{"compound": "the gas-phase reaction CH3C(CH3)NCCH → CH3C(CH2)NCCH + H", "method": "ωB97M(2)//PBE0-D3(BJ)", "ΔH_rxn at 298 K [kJ/mol]": 368.3}
{"compound": "gas-phase ligand-exchange reaction NbBr5 + Al(C2H5)3 → Nb(C2H5)Br4 + Al(C2H5)2Br", "method": "CCSD(T)//ωB97X-D3(BJ)", "remark": "not checked against measurements", "heat of reaction ΔH at 298 K [kJ/mol]": -72.1}
{"compound": "gas-phase reaction Hf(CH3O)(MeCp)2(CH3) + cyclo[NHSiH2NHSiH2] → Hf(cyclo[NSiH2NHSiH2])(CH3O)(MeCp)2 + CH4", "system": "second reactant: a molecular model of a silazane ring of two Si; surface modeled: silicon nitride", "method": "PBE0-D3(BJ)//ωB97X-D3(BJ)", "remark": "not checked against measurements; a structure keeps a stray imaginary mode", "heat of reaction ΔH at 298 K [kJ/mol]": -126.8}
{"compound": "gas-phase reaction CH3CH2NHCH3 → CH3NH2 + C2H4", "method": "ωB97M-V//PBE0-D3(BJ)", "remark": "not checked against measurements", "ΔH_rxn at 298 K [kJ/mol]": 80.1}
{"compound": "gas-phase reaction Te(OEt)2 + NH3 → Te(NH2)(OEt) + EtOH", "method": "CCSD(T)//PBE0-D3(BJ)", "remark": "not checked against measurements", "heat of reaction at 298 K (ΔH, negative if exothermic) [kJ/mol]": 11.0}
{"compound": "gas-phase ligand exchange Cu(iPr-amd) + AlH(CH3)2 → CuH + Al(iPr-amd)(CH3)2", "system": "iPr-amd: N,N'-diisopropylacetamidinate", "method": "PBE0-D3(BJ)//ωB97X-D3(BJ)", "remark": "not checked against measurements", "heat of reaction ΔH at 298 K [kJ/mol]": -151.2}
{"compound": "the gas-phase addition OsO4 + HCHO → OsO2(HCOO)(OH)", "method": "PBE0-D3(BJ)//ωB97X-D3(BJ)", "remark": "not checked against measurements", "heat of reaction ΔH at 298 K [kJ/mol]": -154.2}
{"compound": "gas-phase reaction WOBr → WBr + O", "method": "CCSD(T)//PBE0-D3(BJ)", "remark": "not checked against measurements", "ΔH_rxn at 298 K [kJ/mol]": 731.2}
{"compound": "gas-phase ligand exchange Ir(MeCp)(cod) + Al(CH3)3 → Ir(CH3)(cod) + Al(MeCp)(CH3)2", "system": "cod: 1,5-cyclooctadiene", "method": "PBE0-D3(BJ)//ωB97X-D3(BJ)", "remark": "not checked against measurements", "heat of reaction ΔH at 298 K [kJ/mol]": 171.8}
{"compound": "gas-phase reaction in which the acetylacetonate complex Ir(acac)(CO) oxidatively adds SiH2Cl2 to afford IrH(SiHCl2)(acac)(CO)", "system": "acac: acetylacetonate", "method": "r2SCAN-D4//ωB97X-D3(BJ)", "remark": "the same calculation in ωB97M-V missed its lab check on transition metals' reaction enthalpies", "heat of reaction ΔH at 298 K [kJ/mol]": -278.5}
{"compound": "gas-phase reaction Al(CH3CH(CH3)O)(C2H5)2 → Al(C2H5)2 + CH3CH(CH3)O", "method": "rev-vdW-DF2//PBE0-D3(BJ)", "remark": "not checked against measurements", "ΔH_rxn at 298 K [kJ/mol]": 464.0}
{"compound": "gas-phase reaction AlF2I → AlFI + F", "method": "ωB97M-V//PBE0-D3(BJ)", "remark": "not checked against measurements", "ΔH_rxn at 298 K [kJ/mol]": 635.2}